First-principles data

GGA-PBEsol gives tetragonal Ti$_{2}$N$_{2}$O (No. 139) (remark: doubtful) a hole eff. mass (directional harmonic avg.) of 0.509 m0.

r²SCAN predicts that orthorhombic SnPb$_{2}$S$_{3}$ (No. 59) has a volume of 26.6 Å3/atom.

r²SCAN gives rhombohedral Hg$_{6}$S$_{3}$Se$_{2}$Te (No. 160) a lowest ω$_{opt}$(Γ) (< 0 if imaginary) of 11.85 cm-1.

MACE-MPA-0+D3(BJ) (machine-learned potential) predicts that tetragonal Zn$_{3}$BeS$_{4}$ (No. 115) has a B$_{0}$ of 85 GPa.

r²SCAN gives cubic InTi$_{3}$B (No. 221) an electron-phonon resistivity at 300 K of 52.6 uOhm cm.

When BiCrO3 (C2/c) is measured, the saturation moment per atom is 0.01 μB (in a saturating field, approximate weak net moment of antiferromagnet, below 120 K). WC predicts that rhombohedral BiCrO$_{3}$ (bismuth chromite) (No. 167) (remark: not the ground state) has a magnetization M of 0.60 μB/atom.

HISS predicts that orthorhombic BiLi$_{4}$K$_{2}$Sb (No. 25) has a calculated VBM–CBM gap of 1.34 eV.

GGA-PBEsol predicts that cubic SnZn$_{6}$O$_{8}$ (No. 225) (remark: doubtful) has a static relative permittivity of 21.5.

GGA-PBEsol predicts that Cd3Pb2STe4 (R3m) has a hole eff. mass (directional harmonic avg.) of 0.337 m0.

optB86b-vdW predicts that cubic PdOsAs (No. 216) has a lowest ω$_{opt}$(Γ) (< 0 if imaginary) of 186.6 cm-1.

r²SCAN gives tetragonal SnIn$_{2}$Ag$_{2}$Sb (No. 115) a volume of 25.1 Å3/atom.

r²SCAN+SOC gives monoclinic AlZnCa (No. 12) a near-Fermi-level density of states (DOS, window half-width ≈ 0.2 eV) of 0.429 states/eV per atom.